La₂GdO₃ (P-3m1, no. 164) by HSEsol -> DOS within ~0.2 eV of EF 0.382 states/eV per atom, spin polarization P close to the Fermi level -1.00 %, highest spin magnetic moment among all atomic sites 6.989 μ_B
MnCa₂I₆, Cu atom occupying a Mn lattice site in a sheet, 1 in 4 by LDA -> cell spin magnetic moment 16 μ_B, highest spin magnetic moment among all atomic sites 4.758 μ_B
magnesium orthosilicate (P-3m1, no. 164), Bi atom occupying a Si lattice site, 1 in 6 by r2SCAN -> cell spin magnetic moment 1 μ_B, highest spin magnetic moment among all atomic sites 0.287 μ_B
TiNb10 (C2/m) by BEEF-vdW -> DOS within ~0.4 eV of EF 1.491 states/eV per atom
Sc₃GeTe₂(001) surface (Fddd, no. 70), 6.0 Å film by PBEsol -> DOS within ~0.2 eV of EF 0.637 states/eV per atom
Mn3Si4 (I4/mmm), Zn substituting for Si (next to 8 Mn and 6 Si), 1 in 20 by PBEsol -> cell parameter a 2.890 angstrom, c-axis lattice parameter 18.36 angstrom, ⟨dNN⟩ (dopant site, 14-fold coordination) 2.629 angstrom, per-atom volume change ΔV/V0 0.963 %
TiSn2S2Se4 (P-3m1), I substituting for Se (next to 3 Ti), 1 in 16 by rVV10 (remark: doubtful: the moment doesn't fit the electron count, so bands are partly filled on this k-mesh) -> cell spin magnetic moment 0.719 μ_B, highest spin magnetic moment among all atomic sites 0.184 μ_B
Zn₇MgS₄Se₄ (P3m1, no. 156), neutral S monovacancy (site 1 of 4), 48-atom cell by HSE06 -> calculated width of the largest electronic gap close to EF 2.346 eV, calculated HOMO-LUMO gap 2.346 eV
CuZrGe₂ (P4/nmm, no. 129), As atom occupying a Ge lattice site (4-fold site), 1 in 16 by r²SCAN+SOC -> DOS within ~0.4 eV of EF 0.320 states/eV per atom
Ni₄Pt₃ (R-3m, no. 166) by r2SCAN -> V/N 13.0 Å³/atom
TiMoReS6 (Cm) by LDA (remark: doubtful: it includes the strain energy of another functional's geometry) -> ΔHf -1.07 eV/atom
Ag2Cr2TiSe6 (P-31m) by HSE06 -> net magnetization 0.55 Bohr magnetons per atom
Pd₇MnCa₂P₃ (I-4m2, no. 119) by PBEsol -> cell parameter a 4.043 angstrom, c-axis lattice parameter 26.06 angstrom
Ru₂NpSi₂(100) surface (I4/mmm, no. 139), 6.2 Å film by r2SCAN (remark: doubtful: it includes the strain energy of another functional's geometry) -> surface energy per unit area 2.32 J m-2
AlZn₂AgSe₄ (I-42m, no. 121) by HSE06 -> ΔHf -0.81 eV/atom
AlIn₂BSb₄ (Pmm2, no. 25) by HISS+SOC -> calculated width of the largest electronic gap close to EF 0.439 eV, calculated HOMO-LUMO gap 0.439 eV
Al₄Cu₆NiCo (C2/m, no. 12) by EAM (force field) -> G_VRH 25.43 GPa, Hill Young's modulus EH 69.21 GPa, frequency of the highest optical mode at Γ in the computed cell 355.9 cm-1, ΔH_mix relative to NiCu₃Al₂ (P-3m1) and CoCu₃Al₂ (P-3m1) 0.115 meV per atom, Voigt-Reuss-Hill Poisson ratio ν_VRH 0.361, polycrystalline longitudinal elastic wave velocity vl 4.311 km s⁻¹
Al₂SbBi (I-42d, no. 122) by vdW-DF2 (remark: doubtful: it includes the strain energy of another functional's geometry) -> ΔHf -0.18 eV/atom
Ag₂KPSe₄(100) surface (I-42m, no. 121), 3.4 Å film by MS0 -> calculated lowest direct band-gap energy E_dir 2.477 eV
Sn₃Ge₂ (Cm, no. 8), Sb atom occupying a Ge lattice site (next to 3 Ge and 1 Sn), 1 in 12 by HSEsol -> DOS within ~0.4 eV of EF 0.117 states/eV per atom
AlSc₃O₆ (C2/m, no. 12), neutral O monovacancy (3-fold site), 40-atom cell by r2SCAN -> mean outward displacement of first-shell atoms from the defect site 0.103 angstrom, largest displacement of a host atom 0.230 angstrom
Cu2In2Se3S (C2) by TM (remark: doubtful: it includes the strain energy of another functional's geometry) -> ΔH_mix relative to CuInSe₂ (I-42d) and CuInS₂ (I-42d) 1.400 meV per atom
CoFe₃Ta₂(10-10) surface (P6₃/mmc, no. 194), 12.2 Å film by HSE06 -> net magnetization 1.69 Bohr magnetons per atom
La3Rh2In3 (P31m), Hg substituting for In, 1 in 9 by r²SCAN+D3(BJ)-ATM+SOC -> DOS within ~0.4 eV of EF 0.691 states/eV per atom